DFT results

GaN, Cd–Fe defect pair (Cd(Ga)–Fe(Ga)), charge -1, spin 5/2, about Cs symmetry, nucleus: Ga with 4 N at 1.94 to 1.95 Å, 3.17 Å from the atom with the most spin, mean of 2 alike, the lower in isotropic coupling's size of 2 such / HSE (remark: the isotropic part lacks core polarization) / principal value of A(⁶⁹Ga) closest to zero 4.53 MHz / middle principal value of A(⁶⁹Ga) by magnitude 5.30 MHz / ⁶⁹Ga principal hyperfine coupling constant (largest in magnitude) 7.41 MHz